DFT results

## (001) Co2Rh surface (space group Immm, No. 71), 15.4 Å film
DFT (LDA) results
magnetic moment: 1.18 μB/atom

## H7OZr4 (space group P-43m, No. 215)
DFT-PBE results
remark: doubtful
density of states within about 0.4 eV of the Fermi level: 0.295 states/eV per atom

## (110) β-Sn surface (space group I41/amd, No. 141), 6.3 Å film
DFT (LDA) results
remark: doubtful
density of states within about 0.2 eV of the Fermi level: 0.913 states/eV per atom

## sphalerite (SZn), neutral Zn_i center, 32-atom cell
HSE06@PBE results
calculated widest gap near the Fermi level: 2.297 eV
calculated gap between filled and empty levels: 1.059 eV
lab value: undoped SZn (β, F-43m): band gap = 3.54 eV (300 K)